Calculated properties

crystal	space group	system	functional	phonon frequency below which 50% of the heat is carried for a grain size of 100 nm [cm-1]	phonon frequency below which 90% of the heat is carried for a grain size of 100 nm [cm-1]
SrZnNi(PO4)2	P-1	at 300 K	r2SCAN+U	63	160